* Hf2Ta2CN3 in P-3m1, #164, point defect Mo(Ta), 1-in-8 replacement: optPBE-vdW density of states within about 0.4 eV of the Fermi level 0.316 states/eV per atom
* AuCu2Zn, (110) film, about 9 Å thick ({101} on the underlying tetragonal axes), with Cd for the outermost Au: PBEsol mean distance to the nearest neighbour 2.567 Å, height between the outermost atoms 7.066 Å, distance from a replaced site to the nearest atom of the rest of the film 2.698 Å
* MgZr3C2 in P6_3/mmc, #194, point defect N(C), 1-in-12 replacement: MS1 density of states within about 0.4 eV of the Fermi level 0.502 states/eV per atom
* SrCaPtLi in Cm: r2SCAN theoretical band gap 0.00 eV
* Cd7SnS2Se6 in P1, #1, neutral point defect Se(S) (next to 6 Cd), 32-atom supercell, elemental reference states: PET-OMAD-S (machine-learned potential) formation energy 0.13 eV
* Fe4Ni5, film, in (100) orientation,, ~11 Å thick ({110} of the parent cubic lattice): r2SCAN work function 4.24 eV
* tetragonal PbTiO3 in P4mm: r2SCAN-L theoretical widest gap near the Fermi level 2.082 eV, theoretical gap between filled and empty levels 2.082 eV
* YAgCu in I4mm, #107, (110) slab, 5.0 Å thin film: r2SCAN density of states within about 0.2 eV of the Fermi level 0.778 states/eV per atom
* Co8C3N in C2/m: PET-OMat-S (machine-learned potential) bulk modulus 243 GPa
* Hf5AlSn2 in C2/c, #15, point defect Ti(Hf) (15-fold site), 1-in-20 replacement: rev-vdW-DF2 (remark: doubtful: it includes the strain energy of another functional's geometry) substitution energy 0.25 eV
* MgRh2In in Fm-3m, #225, (110) slab, 6.6 Å thin film: vdW-DF3-opt1 (remark: doubtful: it includes the strain energy of another functional's geometry) surface energy 1.78 J/m²
* ZrNbCN in Pmm2, neutral Zr vacancy (next to 2 C and 4 N), 32-atom cell: MS1 density of states within about 0.4 eV of the Fermi level 0.313 states/eV per atom
* VPd3 in P63/mmc: HISS theoretical band gap 0.00 eV
* KCuS in P6_3/mmc, #194, point defect Ba(K), 1-in-8 replacement: PBEsol (remark: doubtful) net spin moment of the cell 0.110 μB, largest spin moment on one atom 0.018 μB
* Zr3Se2 in I4/mmm, #139, point defect C(Se), dopant: C, 10%: vdW-DF2 density of states within about 0.4 eV of the Fermi level 0.663 states/eV per atom
* MgNi2Al in P4/mmm, (110) surface, 6.1 Å film: PBEsol work function 4.39 eV
* Ag5Al2 in R-3m, #166, (0001) slab, 15.8 Å thin film: PBEsol (remark: doubtful) work function 4.64 eV
* Ti3Fe8Pt in P3m1, #156, neutral point defect V(Ti) (next to 12 Fe and 4 Ti), 36-atom supercell, elemental reference states: PBEsol (remark: doubtful) formation energy 4.03 eV
* IrCoGe4 in P4/mmm, #123: r2SCAN+rVV10 volume 15.8 Å³ per atom
* RuFeCoGa in F-43m, #216: WC density of states within about 0.4 eV of the Fermi level 0.806 states/eV per atom, spin polarisation near the Fermi level 23.92 %, largest spin moment on one atom 2.789 μB
* SrCa4Au2 in P2_1/m, #11: PBEsol theoretical band gap 0.00 eV
* MgMnSi in P4/nmm, #129: r2SCAN density of states within about 0.2 eV of the Fermi level 0.526 states/eV per atom, spin polarisation near the Fermi level -21.33 %, largest spin moment on one atom 2.670 μB
* Hf4Pt3Au in Pm, Pd substituting for Au, 1 in 4: r2SCAN+rVV10 substitution energy -0.31 eV
* MgFe2 in Fd-3m, #227, neutral point defect Fe(Mg), supercell size: 24 atoms: PBEsol density of states within about 0.4 eV of the Fermi level 0.944 states/eV per atom, spin polarisation near the Fermi level -14.11 %, net spin moment of the cell 28.98 μB, largest spin moment on one atom 2.736 μB